{"compound": "gas-phase reaction Si(CH3)3(NHSi(CH3)3) + Si(OH)3(Si(OH)3) → Si(CH3)3(Si(OH)3) + Si(CH3)3(NHSi(OH)3)", "system": "second reactant: a molecular model of an oxygen vacancy, which is an Si-Si bond; surface modeled: silica", "method": "PW6B95-D3(BJ)//ωB97X-D3(BJ)", "remark": "not checked against measurements", "heat of reaction ΔH at 298 K [kJ mol⁻¹]": -17.0}